Computed values

When P replacing S (P_S) in cinnabar (mercury(II) sulfide) [P3₂21, No. 154] is calculated with r2SCAN+rVV10 with HSE06 band edges, the trap level Et − Ev (0/-1) is 0.85 eV and the trap depth Ec − Et (0/-1) is 1.36 eV. When a vacancy on the O sublattice (V_O) in praseodymium indate perovskite (Wyckoff position 8d at (0.2, 0.56, 0.69)) is calculated with r2SCAN with HSE06 band edges (remark: further charges may be stable; 4f levels left out), the trap level Et − Ev (+2/+1) is 2.55 eV, the trap depth Ec − Et (+2/+1) is 1.66 eV, the trap level Et − Ev (+1/0) is 2.69 eV and the trap depth Ec − Et (+1/0) is 1.52 eV. We ran PBE0 on Al on Ga's site next to N on O's site in β-Ga2O3 [C2/m] (remark: Al_Ga–N_O(+3) has rearranged away from the named sites) and found that its trap level Et − Ev (+3/+1) is 1.44 eV. When a Si-on-Hf antisite (Si_Hf) in HfSnSi₂O₇ [C2, No. 5] is calculated with r2SCAN with HSE06 band edges (remark: further charges may be stable), the trap level Et − Ev (+4/+1) is 0.97 eV, the trap depth Ec − Et (+4/+1) is 3.19 eV, the trap level Et − Ev (+1/0) is 1.51 eV and the trap depth Ec − Et (+1/0) is 2.65 eV. When As replacing Si (As_Si) in barium fluosilicate [R-3m, No. 166] is calculated with HSE06 hybrid DFT (remark: further charges may be stable), the trap level Et − Ev (+1/-1) is 5.12 eV, the trap depth Ec − Et (+1/-1) is 5.05 eV, the trap level Et − Ev (-1/-3) is 8.75 eV and the trap depth Ec − Et (-1/-3) is 1.42 eV. When Cr on Sc's site in ScPSe3S [P-1] is calculated with r2SCAN+rVV10 with HSE06 band edges, the trap level Et − Ev (+1/0) is 0.28 eV and the trap depth Ec − Et (+1/0) is 1.72 eV. We ran HSE06 hybrid DFT on C on P's site in ZnAlPSe [R3m] and found that its trap level Et − Ev (0/-1) is 0.09 eV and its trap depth Ec − Et (0/-1) is 2.82 eV. We ran DD-RSH-CAM on a Ta-on-Sc antisite (Ta_Sc) in scandium orthotantalate [Pnc2, No. 30] and found that its trap level Et − Ev (+2/+1) is 5.00 eV, its trap depth Ec − Et (+2/+1) is 1.35 eV, its trap level Et − Ev (-1/-2) is 5.77 eV and its trap depth Ec − Et (-1/-2) is 0.59 eV. When C replacing As (C_As) in MgAs₂ [I4₁22, No. 98] is calculated with r2SCAN with HSE06 band edges, the trap level Et − Ev (+1/0) is 0.30 eV, the trap depth Ec − Et (+1/0) is 1.18 eV, the trap level Et − Ev (0/-1) is 0.55 eV and the trap depth Ec − Et (0/-1) is 0.94 eV. We ran r2SCAN with HSE06 band edges on a vacancy on the O sublattice (V_O) in Al₂Si₂O₇ [C2/m, No. 12] (crystallographic site 2c, frac. coords. [0, 0, 0.5]) (remark: further charges may be stable; The perfect crystal gains by a distortion that a defect or a carrier set off in another calculation, so it is probably unstable at 0 K, and these numbers are for the undistorted form; Its formation energy is below zero at every Fermi level, so either the crystal takes up this defect in bulk, or a competing phase that would limit it isn't listed) and found that its trap level Et − Ev (+2/0) is 3.90 eV and its trap depth Ec − Et (+2/0) is 3.40 eV. We ran r2SCAN with HSE06 band edges on H at an interstitial site (Hᵢ) in alpha-PbO2-type tin(IV) oxide [Pbcn, No. 60] and found that its trap level Et − Ev (+1/0) is 3.11 eV and its trap depth Ec − Et (+1/0) is 0.02 eV. When the complex formed by a vacancy on the Se sublattice and H at an interstitial site (V_Se–Hᵢ) in zinc-blende ZnSe is calculated with HSE06 hybrid DFT (remark: at or just beyond a band edge in HSE06), the trap level Et − Ev (+3/+1) is 0.00 eV and the trap depth Ec − Et (+3/+1) is 2.41 eV.